Simulation summary

According to MS-B86bl, Ti6InSn (space group Pmm2) (1 + 1 superlattice) (remark: doubtful: it includes the strain energy of another functional's geometry) has a formation energy from the elements of -0.26 eV atom⁻¹.

At the GGA-PBEsol level, Ba2H2O2BrCl (space group #156) (2 + 2 superlattice) shows a formation energy from the elements of -2.15 eV atom⁻¹.

According to HSE, ScMg2N (space group #166) has a cell volume per atom of 17.7 Å3/atom.

At the HSE level, GaAlCoIr2FeMn2 (space group #25) (1 + 1 superlattice) shows a calculated electronic band gap of 0.00 eV.

According to PET-OMat-S (machine-learned potential), SnMgSe2 (space group #129) (2 + 2 superlattice) has a cell volume per atom of 24.9 Å3/atom.

According to DFT-LDA, SnTeSe (space group P3m1) (1 + 1 superlattice) has a near-Fermi-level density of states (DOS, window half-width ≈ 0.4 eV) of 0.557 states/eV per atom.

According to DFT-LDA, Mn2NbHf (space group #123) has a near-Fermi-level density of states (DOS, window half-width ≈ 0.4 eV) of 0.880 states/eV per atom and a maximum local spin moment of 0.000 Bohr magnetons.

At the MS0 level, Al3Ni2CoRu2 (space group #160) shows a calculated electronic band gap of 0.00 eV.

According to MS0, AgCuCs3I (space group #123) (1 + 1 superlattice) (remark: doubtful: it includes the strain energy of another functional's geometry) has a formation energy from the elements of -0.37 eV atom⁻¹.

According to HSE, Ti2MgZnGa2 (space group P-6m2) (1 + 1 superlattice) has a Debye characteristic temperature from elastic data of 468.5 K.

At the GGA-PBEsol level, Ir2Ti (space group #12) shows a formation energy from the elements of -0.75 eV atom⁻¹.

At the HSE level, CoAgCu4 (space group C2/m) (2 + 2 superlattice) shows a near-Fermi-level density of states (DOS, window half-width ≈ 0.4 eV) of 0.268 states/eV per atom, a spin polarization P close to the Fermi level of -9.94 % and a maximum local spin moment of 1.982 Bohr magnetons.

According to HSE, Cr8NbTaHf2 (space group #115) (2 + 2 superlattice) has a formation energy from the elements of 0.64 eV atom⁻¹.

At the HSE level, In2Se2TeS (space group #12) (2 + 2 superlattice) shows a calculated electronic band gap of 0.38 eV.

According to DFT-LDA, CoGe (space group #62) (remark: doubtful: it includes the strain energy of another functional's geometry) has a formation energy from the elements of -0.32 eV atom⁻¹.

According to HSE06+D3(BJ), TaSeS (space group #8) has a formation energy from the elements of -1.07 eV atom⁻¹.